DFT results

At the DFT (PBEsol) level, the neutral point defect V<sub>O</sub> (next to 1 Nb) in orthorhombic perovskite NbRbO<sub>3</sub> (30-atom host supercell, chemical potentials taken from the elemental phases) shows a formation enthalpy of 5.08 eV.
According to AM05, the neutral point defect F<sub>i</sub> in BaLiF<sub>3</sub> in Pm-3m (40-atom host supercell, chemical potentials taken from the elemental phases) (remark: doubtful: it includes the strain energy of another functional's geometry) has a formation enthalpy of 1.28 eV.
According to DFT (PBE), the neutral point defect V<sub>Hf</sub> (next to 6 S) in Hf<sub>3</sub>S<sub>4</sub>Se<sub>2</sub> in P-3m1 (36-atom host supercell, chemical potentials taken from the elemental phases) (remark: doubtful: it includes the strain energy of another functional's geometry) has a formation enthalpy of 8.79 eV.
According to DFT (PBE), the neutral point defect V<sub>Ga</sub> in Ga<sub>3</sub>PO<sub>7</sub> in R3m (33-atom host supercell, chemical potentials taken from the elemental phases) (remark: doubtful: it includes the strain energy of another functional's geometry) has a formation enthalpy of 9.72 eV.
According to SevenNet-0 (machine-learned potential), a neutral Sb-on-In antisite in zinc-blende InSb in F-43m (32-atom cell, Sb-rich) has a formation enthalpy of 0.38 eV.
At the PET-OMAD-S (machine-learned potential) level, the neutral point defect P<sub>Al</sub> in AlInPSb in Pmm2 (32-atom host supercell, chemical potentials taken from the elemental phases) shows a formation enthalpy of 1.94 eV.
According to SevenNet-0 (machine-learned potential), a neutral Si-on-Ni antisite in V2CoNiSi2 in P-4m2 (24-atom cell, from the pure elements) has a formation enthalpy of 0.77 eV.
At the DFT (PBEsol) level, the neutral point defect Sb<sub>Al</sub> (site 4 of 6) in ordered AlAs<sub>0.5</sub>Sb<sub>0.5</sub> in P1 (24-atom host supercell, chemical potentials taken from the elemental phases) shows a formation enthalpy of 1.72 eV.
At the r2SCAN meta-GGA level, the neutral point defect Li<sub>i</sub> in Zr<sub>3</sub>N<sub>4</sub> in I-43d (28-atom simulation cell, Zr-rich chemical potentials) shows a formation enthalpy of 0.93 eV.
According to DFT (PBE), the neutral point defect V<sub>Os</sub> in filled skutterudite Os<sub>4</sub>LaAs<sub>12</sub> (34-atom host supercell, chemical potentials taken from the elemental phases) has a formation enthalpy of 2.40 eV.
According to r2SCAN meta-GGA, the neutral point defect Cd<sub>Mg</sub> in ordered Mg<sub>0.5</sub>Cd<sub>0.5</sub>Te in P-4m2 (32-atom host supercell, chemical potentials taken from the elemental phases) has a formation enthalpy of 0.99 eV.
According to PBE+D3(BJ), a neutral W vacancy (next to 3 S and 3 Te) in W2S3Te in P3m1 (24-atom cell, from the pure elements) has a formation enthalpy of 3.32 eV.
At the DFT (PBE) level, the neutral point defect V<sub>C</sub> (site 2 of 4) in Os<sub>2</sub>HfMgC<sub>4</sub> in P4mm (32-atom host supercell, chemical potentials taken from the elemental phases) shows a formation enthalpy of -0.36 eV.
According to SevenNet-l3i5+D3(BJ) (machine-learned potential), the neutral point defect S<sub>Sn</sub> in SnZrS<sub>4</sub> in P-3m1 (24-atom host supercell, chemical potentials taken from the elemental phases) has a formation enthalpy of 3.51 eV.
According to DFT-LDA, the neutral point defect S<sub>Se</sub> (site 2 of 2) in ordered SnS<sub>1.5</sub>Se<sub>0.5</sub> in Cm (24-atom host supercell, chemical potentials taken from the elemental phases) (remark: doubtful: it includes the strain energy of another functional's geometry) has a formation enthalpy of -0.27 eV.
According to MACE-MPA-0 (machine-learned potential), a neutral P vacancy (site 1 of 2) in Nb4AsP3 in C2 (32-atom cell, from the pure elements) has a formation enthalpy of 3.43 eV.
At the vdW-DF-cx level, the neutral point defect V<sub>N</sub> (next to 3 In and 3 Sc) in In<sub>2</sub>Sc<sub>2</sub>YN<sub>5</sub> in R3m (30-atom host supercell, chemical potentials taken from the elemental phases) (remark: doubtful: it includes the strain energy of another functional's geometry) shows a formation enthalpy of 2.66 eV.
According to DFT (PBE), the neutral point defect V<sub>Si</sub> (10-fold site) in TaTiSi<sub>4</sub> in F222 (36-atom host supercell, chemical potentials taken from the elemental phases) (remark: doubtful: it includes the strain energy of another functional's geometry) has a formation enthalpy of 2.17 eV.
According to DFT (PBEsol), the neutral point defect O<sub>i</sub> in IrLaSi<sub>3</sub> in I4mm (25-atom host supercell, chemical potentials taken from the elemental phases) has a formation enthalpy of -2.80 eV.
According to PET-MAD-S 1.6 (machine-learned potential), the neutral point defect Pt<sub>Se</sub> in a sheet of PtSe<sub>2</sub> (36-atom simulation cell, Se-rich chemical potentials) has a formation enthalpy of 3.78 eV.
According to AM05, a neutral Si vacancy (site 1 of 2) in SnGe3Si2N8 in Pm (28-atom cell, from the pure elements) (remark: doubtful: it includes the strain energy of another functional's geometry) has a formation enthalpy of 11.40 eV.
At the r2SCAN meta-GGA level, the neutral point defect V<sub>Si</sub> (next to 1 Ge and 3 Si) in ordered Ge<sub>0.25</sub>Si<sub>0.75</sub> in P3m1 (72-atom simulation cell, Si-rich chemical potentials) (remark: doubtful) shows a formation enthalpy of 3.44 eV.
At the SevenNet-l3i5 (machine-learned potential) level, the neutral point defect V<sub>O</sub> (next to 1 Mg and 3 Zn) in ordered Mg<sub>0.25</sub>Zn<sub>0.75</sub>O in Amm2 (32-atom host supercell, chemical potentials taken from the elemental phases) shows a formation enthalpy of 4.50 eV.
At the MACE-MPA-0 (machine-learned potential) level, the neutral point defect V<sub>C</sub> in Zr<sub>2</sub>ScCN<sub>2</sub> in P3m1 (24-atom host supercell, chemical potentials taken from the elemental phases) shows a formation enthalpy of 1.43 eV.
At the r2SCAN meta-GGA level, the neutral point defect Au<sub>Cu</sub> in SnAuCu in I4/mmm (30-atom host supercell, chemical potentials taken from the elemental phases) (remark: doubtful: it includes the strain energy of another functional's geometry) shows a formation enthalpy of 0.30 eV.
At the PBE+D3(BJ) level, the neutral point defect V<sub>Se</sub> (site 1 of 3) in ordered MoS<sub>0.5</sub>Se<sub>1.5</sub> in P3m1 (24-atom host supercell, chemical potentials taken from the elemental phases) shows a formation enthalpy of 3.08 eV.
At the PET-OMAD-S (machine-learned potential) level, the neutral point defect V<sub>Si</sub> (site 1 of 6) in Pt<sub>4</sub>MoTaSi<sub>6</sub> in Pm (24-atom host supercell, chemical potentials taken from the elemental phases) shows a formation enthalpy of 2.72 eV.
At the MACE-MPA-0 (machine-learned potential) level, the neutral point defect V<sub>P</sub> in Cd<sub>2</sub>PI in P3m1 (36-atom host supercell, chemical potentials taken from the elemental phases) shows a formation enthalpy of 0.12 eV.
At the MACE-MPA-0 (machine-learned potential) level, the neutral point defect Hf<sub>Zr</sub> in ordered Hf<sub>0.5</sub>Zr<sub>0.5</sub>C in R-3m (28-atom host supercell, chemical potentials taken from the elemental phases) shows a formation enthalpy of -0.28 eV.
At the DFT-LDA level, the neutral point defect V<sub>W</sub> in WTaS<sub>4</sub> in P-6m2 (24-atom host supercell, chemical potentials taken from the elemental phases) (remark: doubtful: it includes the strain energy of another functional's geometry) shows a formation enthalpy of 6.50 eV.
At the SevenNet-l3i5 (machine-learned potential) level, the neutral point defect H<sub>i</sub> in Ga<sub>3</sub>Sb<sub>2</sub>As in Imm2 (30-atom host supercell, chemical potentials taken from the elemental phases) shows a formation enthalpy of 0.70 eV.
According to DFT (PBE), the neutral point defect V<sub>Fe</sub> in NiCoFe in P3m1 ((0001) biaxial strain ε = +1.5%, 27-atom cell, relative to the pure elements) has a formation enthalpy of 1.53 eV.